* rocksalt titanium monocarbide (Fm-3m), Cl_C center, sublattice concentration 1/27: PBEsol (remark: doubtful) substitution energy E_sub 0.4 eV
* alpha-PbO2-type germanium oxide, Pt_Ge center, sublattice concentration 1/16: r2SCAN substitution energy E_sub 3.8 eV
* HfNbNiGe2 (C2/m), Ti substituting for Hf, 1 in 6: HSE06 substitution energy E_sub 0.3 eV
* Cu2ZnSnS4 (I-42m), Zr substituting for Sn, 1 in 4: MACE-MPA-0 (machine-learned potential) substitution energy E_sub -2.7 eV
* Sr3Fe2GaO9 (P-3m1), Ni_Fe center, sublattice concentration 1/6: PBEsol substitution energy E_sub 2.2 eV
* B2 nickel monoaluminide, In_Ni center, sublattice concentration 1/16: MACE-MPA-0 (machine-learned potential) substitution energy E_sub 3.4 eV
* BaSr2Cu (R3m), La substituting for Sr (site 2 of 2), 1 in 14: PBEsol substitution energy E_sub 0.2 eV
* BaSrPdAg (F-43m), Cd_Ag center, sublattice concentration 1/8: PBEsol substitution energy E_sub 0.1 eV
* Sc2S3 (Fddd), Se substituting for S (site 2 of 2), 1 in 24: PET-OMat-S+D3(BJ) (machine-learned potential) substitution energy E_sub 0.6 eV
* B2 CoFe, Cd_Fe center, sublattice concentration 1/16: r2SCAN+rVV10 substitution energy E_sub 1.5 eV
* modified-fluorite ruthenium oxide, W_Ru center, sublattice concentration 1/8: SG4 substitution energy E_sub -2.3 eV
* In6GaP7 (P1), Se_P center (site 2 of 4), sublattice concentration 1/14: PBEsol (remark: doubtful) substitution energy E_sub 0.2 eV
* PtS (P42/mmc), Sc substituting for Pt, 1 in 16: optB88-vdW (remark: doubtful: it includes the strain energy of another functional's geometry) substitution energy E_sub -3.0 eV
* ZrZn3 (P63/mmc), Nb substituting for Zr, 1 in 6: HSE06 (remark: doubtful: it includes the strain energy of another functional's geometry) substitution energy E_sub 1.0 eV
* IrNiCu2Al4 (Cmm2), Pt substituting for Ir, 1 in 4: r2SCAN substitution energy E_sub 0.2 eV
* HfTaNb (P3m1), Zr substituting for Nb, 1 in 9: PET-OMat-S (machine-learned potential) substitution energy E_sub 0.2 eV
* La5Ru3Ga2 (I213), Ge substituting for Ga, 1 in 8: r2SCAN+D3(BJ)-ATM substitution energy E_sub -0.4 eV
* RbRuCl6 (R-3m), O substituting for Cl, 1 in 24: r2SCAN substitution energy E_sub 1.0 eV
* Th3P4-type La3Te4, I_Te center, sublattice concentration 1/16: r2SCAN substitution energy E_sub 0.8 eV
* BeZn3Se4 (P-43m), As substituting for Se, 1 in 16: PBEsol substitution energy E_sub 2.1 eV
* NbMo3S6Se2 (Pm), Sb_Se center (next to 1 Mo and 2 Nb), sublattice concentration 1/4: optB88-vdW (remark: doubtful: it includes the strain energy of another functional's geometry) substitution energy E_sub 1.8 eV
* Ti2InN (P6_3/mmc), Cd_In center, sublattice concentration 1/8: r2SCAN-L (remark: doubtful: it includes the strain energy of another functional's geometry) substitution energy E_sub 0.2 eV
* MgPb2Se3 (P-3m1), Bi_Se center (next to 6 Pb), sublattice concentration 1/12: LDA (remark: doubtful: it includes the strain energy of another functional's geometry) substitution energy E_sub 2.3 eV
* wurtzite zinc(II) selenide (P6_3mc), Re_Zn center, sublattice concentration 1/24: vdW-DF-cx (remark: doubtful: it includes the strain energy of another functional's geometry) substitution energy E_sub 5.2 eV